Calculated properties

Formula  Functional  Result
Sb-on-Si defect in atomic layer 1 (site 1, next to 4 Si atoms) of the Si/amorphous Pt0.50Si0.50 junction, sample 1  a tunnelling model on HSE06 + SOC  log10 of the contact resistivity in Ω cm² -8.87
insertion of CFI into the H3C–SiH3 bond  OrbMol (a learned potential, on PBE0 structures)  insertion barrier 55.43 kJ/mol; reaction energy -267.23 kJ/mol; singlet-triplet gap of the attacker 116.46 kJ/mol
a (11-23) grain boundary in Ru with S for its roomy atom  r2SCAN meta-GGA  segregation energy per defect -2.63 eV; boundary energy 0.346 J/m²; excess volume 0.651 Å; specific resistance 0.9471 fΩ m²
second configuration of the (11-24) grain boundary in ruthenium  PET-MAD (a learned potential)  boundary energy 1.80 J/m²; excess volume 0.227 Å
H3Sn–I bond insertion by SnH(CH3)  ωB97M-V (Psi4)  binding energy of the complex 41.43 kJ/mol; insertion barrier -10.73 kJ/mol; reaction energy -140.68 kJ/mol
carbon jump along Si(IV)-O-Si(IV) linkage 42 (Si-O-Si bond angle of 155°) in model C of amorphous SiO2  PET-MAD (a learned potential)  formation energy relative to the atom in crystalline Si 3.97 eV; migration barrier 0.6 eV
O hopping along Si⁰-Si²⁺-O at a Si(001)/SiO2 interface, model B (entry 31: Si-Si 2.34 Å, Si-O-Si 143°)  PET-MAD (a learned potential)  energy change in the hop 5.34 eV; migration barrier 5.65 eV
monolayer Al/W(110) surface with adsorbed oxygen  BEEF-vdW (VASP)  O adsorption energy at 1/4 ML -4.58 eV; upright O vibration at 1/4 ML 453 cm⁻¹
As for Si in plane 2 (site 3, with 2 Ti, 1 Ge and 3 Si as neighbours) at a contact of amorphous Ti0.62(Si,Ge)0.38 on Si0.5Ge0.5, sample 4  a tunnelling model on HSE06 + SOC  log10 of the contact resistivity in Ω cm² -8.92
oxygen on the (111) face of aluminum subjected to -3% strain  PET-MAD (a learned potential)  O adsorption energy at 1/4 ML -5.38 eV; O adsorption energy from 1/4 to 1/2 ML -5.48 eV; O adsorption energy from 1/2 to 1 ML -5.75 eV; upright O vibration at 1/4 ML 427 cm⁻¹
oxygen on the (111) face of nickel subjected to -3% strain  r2SCAN (VASP)  O adsorption energy at 1/4 ML -2.30 eV; change in work function at 1/4 ML 0.86 eV; upright O vibration at 1/4 ML 557 cm⁻¹
O-covered Zr(0001) prepared by dosing 30 L of O2 at 400 K  kinetic Monte Carlo on BEEF-vdW (Quantum ESPRESSO)  oxygen coverage 0.97 ML